DFT results

PBEsol run on BaRaPdO3 in C2/c (remark: doubtful: the cell and its end members may not have kept one structure) finished: energy relative to the composition-weighted average of Ra2PdO3 and Ba2PdO3 in their Immm forms = 5.367 meV atom⁻¹